First-principles data

formula, symmetry, system, theory, remark, result
Fe4InGa, P-3m1, 1 + 1 superlattice, r2SCAN, -, density of electronic states g(E) within roughly 0.4 eV on either side of the Fermi level 0.339 states/eV per atom; near-EF spin polarization -1.22 %; shear modulus (VRH average) 57.52 GPa; Young's modulus E in the Hill approximation 152.2 GPa; elastic constant C11 265.2 GPa; elastic constant C12 101.7 GPa
tetragonal BaPbTi2O6, "P4mm, #99", 1/1 superlattice, r2SCAN, -, threshold energy for strong absorption (10 per micrometer) 3.381 eV; reflectivity at 589 nm 20.93 %; index of refraction at 589 nm 2.687; extinction coefficient k at 589 nm 0.000; index of refraction at 193 nm 2.454; extinction coefficient k at 193 nm 1.524
SnSeS, P-3m1, 2 + 2 superlattice, r²SCAN+D3(BJ), -, average volume per atom 25 A^3/atom
TaNbPd2, Pccm, 2 + 2 superlattice, PET-MAD-S 1.6 (machine-learned potential), -, shear modulus (VRH average) 46.02 GPa; Young's modulus E in the Hill approximation 127.6 GPa; polycrystalline Poisson's ratio ν (Hill average) 0.386; polycrystalline longitudinal elastic wave velocity vl 4.495 km s⁻¹; vt (polycrystal) 1.937 km s⁻¹; θD from the mean sound velocity 256.1 K
tetragonal ordered Cd0.5Hg0.5Se, "P-4m2, #115", 2/2 superlattice, SCAN, -, average volume per atom 29 A^3/atom
orthorhombic Ti6NbMoCu4, "Pmmm, #47", 2/2 superlattice, r2SCAN, doubtful: it relaxed to a cell whose proportions differ from the given one's by over 8%, average volume per atom 15 A^3/atom
C11b Cr2Al, I4/mmm, -, PBEsol, -, elastic constant C44 87.98 GPa; polycrystalline Poisson's ratio ν (Hill average) 0.279; polycrystalline longitudinal elastic wave velocity vl 7.536 km s⁻¹; vt (polycrystal) 4.171 km s⁻¹; θD from the mean sound velocity 600.9 K
tetragonal LaWN2, "P4/mmm, #123", -, MGGAC, -, density of electronic states g(E) within roughly 0.4 eV on either side of the Fermi level 0.319 states/eV per atom